Calculated properties

r2SCAN shifted to the HSE06 gap predicts that monoclinic CuScS2 (space group #12) has a calculated optical absorption onset relative to E_g of 0.53 eV, a lowest photon energy with direct absorption coefficient α_dir ≥ 10 μm⁻¹ of 2.66 eV, a direct-transition absorption coefficient α(589 nm) of 0.15 per μm and a limiting efficiency of a 0.5-micrometre-thick solar cell based on the direct absorption spectrum of 12.8 %.
r2SCAN shifted to the HSE06 gap gives hexagonal K3IrO3 (space group #194) a calculated optical absorption onset relative to E_g of 0.04 eV, a lowest photon energy with direct absorption coefficient α_dir ≥ 10 μm⁻¹ of 4.70 eV, a direct-transition absorption coefficient α(589 nm) of 0.00 per μm and a limiting efficiency of a 0.5-micrometre-thick solar cell based on the direct absorption spectrum of 7.2 %.
r2SCAN+rVV10 shifted to the HSE06 gap gives orthorhombic PtSe2 (space group #61) a calculated optical absorption onset relative to E_g of 0.56 eV, a lowest photon energy with direct absorption coefficient α_dir ≥ 10 μm⁻¹ of 2.52 eV, a direct-transition absorption coefficient α(589 nm) of 0.91 per μm and a limiting efficiency of a 0.5-micrometre-thick solar cell based on the direct absorption spectrum of 14.0 %.
r2SCAN shifted to the HSE06 gap gives KZnUN3 (space group P21/m) a calculated optical absorption onset relative to E_g of 0.33 eV, a lowest photon energy with direct absorption coefficient α_dir ≥ 10 μm⁻¹ of 3.12 eV, a direct-transition absorption coefficient α(589 nm) of 0.00 per μm and a limiting efficiency of a 0.5-micrometre-thick solar cell based on the direct absorption spectrum of 8.6 %.